Computed values

Compound; Space group; System; Method; Remark; Result
trimolybdenum silicide; No. 223; diffusion of interstitial Co; DFT (r2SCAN); not checked against measurements; "migration barrier in all three dimensions 0.79 eV; formation energy of the highest transition state for Co migration, referenced to bulk Co 5.52 eV"
MgO; Fm-3m; Co migration by the interstitial mechanism, path: the lowest for long-range travel, charge +1; DFT (r2SCAN); not checked against measurements; E_mig 0.30 eV
tungsten; No. 229; vacancy-assisted Sc migration, occupying the W lattice site, associated with a missing W atom; PBEsol on r2SCAN geometries; not checked against measurements; "migration barrier in all three dimensions 1.77 eV; energy of the highest solute–vacancy exchange transition state above the lowest-energy solute–vacancy pair 0.86 eV; binding energy of the solute–vacancy pair (positive values mean binding) 0.04 eV"
aluminum arsenide; -; diffusion of interstitial S, path: the lowest for long-range travel, charge 0; hybrid DFT (HSE06); not checked against measurements; "E_mig 0.92 eV; pressure derivative of the migration barrier, dE_m/dP 2.7 Å³; minimum ∂E_m/∂ε_biax over orientations, (001) plane, tensile strain positive -39 meV/%; dE_m/dε for in-plane biaxial strain, (001) plane (ε > 0 in tension, max. over orientations) 37 meV/%; lowest (signed) strain coefficient of the migration energy among orientations, under uniaxial tension along [110] -30 meV/%; max. dE_m/dε over orientations (uniaxial stress ∥ [110], tensile ε > 0) 66 meV/%"
trinickel silicide; No. 221; diffusion of interstitial Co; PBEsol on r2SCAN geometries; not checked against measurements; "in-plane migration barrier, (010) plane 0.32 eV; migration barrier in all three dimensions 1.55 eV; formation energy of the highest transition state for Co migration, referenced to bulk Co 4.28 eV"
hafnium nitride; No. 225; vacancy-assisted Cd migration, occupying the N lattice site, associated with a missing N atom; PBEsol on r2SCAN geometries; "not checked against measurements; activation energies built on it missed their lab check"; "migration barrier in all three dimensions 3.25 eV; energy of the highest solute–vacancy exchange transition state above the lowest-energy solute–vacancy pair 2.88 eV"
diffusion of the pair of substitutional Ru and a vacancy on Al sites along the Σ5 (310)[001] symmetric tilt grain boundary in CsCl-type IrAl; -; -; DFT (r2SCAN); "not checked against measurements; not relaxed in its magnetic state"; ΔE_m ([001]) 0.97 eV
cubic scandium oxide; -; diffusion of interstitial Al, path: the lowest for long-range travel, charge +3; DFT-PBEsol; not checked against measurements; E_mig 1.56 eV
MoP; P-6m2; Ta migration by the interstitial mechanism; DFT (r2SCAN); not checked against measurements; "in-plane migration barrier, (001) plane 1.37 eV; upper limit on the migration energy for diffusion in all three dimensions 1.81 eV; formation energy of the highest transition state for Ta migration, referenced to bulk Ta 8.31 eV; relative energy of the true interstitial configuration, referenced to the most stable configuration with the atom on a host site 0.49 eV; diffusion barrier between interstitial sites, excluding paths that rest on a host atom's site 0.88 eV"
tantalum diboride; No. 191; diffusion of interstitial Mg; DFT (r2SCAN); "not checked against measurements; the ideal crystal is unstable in this method"; "in-plane migration barrier, (001) plane 3.26 eV; upper limit on the migration energy for diffusion in all three dimensions 3.55 eV; formation energy of the highest transition state for Mg migration, referenced to bulk Mg 12.96 eV; relative energy of the true interstitial configuration, referenced to the most stable configuration with the atom on a host site 2.70 eV; diffusion barrier between interstitial sites, excluding paths that rest on a host atom's site 0.56 eV"
diffusion of the pair of substitutional Ag and a vacancy on Ru sites in bulk CsCl-type RuAl; -; -; RPBE; not checked against measurements; E_mig 2.09 eV
zirconium carbide; No. 225; vacancy-assisted Sb migration, occupying the C lattice site, associated with a missing C atom; PBEsol on r2SCAN geometries; "not checked against measurements; activation energies built on it missed their lab check"; "migration barrier in all three dimensions 3.38 eV; energy of the highest solute–vacancy exchange transition state above the lowest-energy solute–vacancy pair 2.94 eV"
Ta4N5; No. 87; diffusion of interstitial Hf; RPBE on r2SCAN geometries; not checked against measurements; "migration barrier E_m (∥ [001]) 5.19 eV; upper limit on the migration energy for diffusion in all three dimensions 5.24 eV; formation energy of the highest transition state for Hf migration, referenced to bulk Hf 4.81 eV"
diffusion of the pair of substitutional Al and a vacancy on Si sites along the Σ5 (310)[001] symmetric tilt grain boundary in fluorite NiSi2; -; -; RPBE; "not checked against measurements; a lower path may exist"; "ΔE_m ([001]) 1.27 eV; ΔE_m ([1-30]) 1.49 eV; lowest-direction migration energy relative to bulk 0.01 eV; migration barrier in the easiest direction minus the bulk's, plus the segregation energy 0.22 eV"
tungsten carbide; No. 187; vacancy-assisted Be migration, occupying the C lattice site, associated with a missing C atom; DFT (r2SCAN); "not checked against measurements; activation energies built on it missed their lab check"; "in-plane migration barrier, (001) plane 3.25 eV; upper limit on the migration energy for diffusion in all three dimensions 4.89 eV; energy of the highest solute–vacancy exchange transition state above the lowest-energy solute–vacancy pair 0.79 eV"
TiAlN2; No. 141; diffusion of interstitial Fe, chemically ordered alloy; RPBE on r2SCAN geometries; not checked against measurements; "migration barrier E_m (∥ [100]) 0.89 eV; migration barrier in all three dimensions 1.12 eV; formation energy of the highest transition state for Fe migration, referenced to bulk Fe 7.32 eV"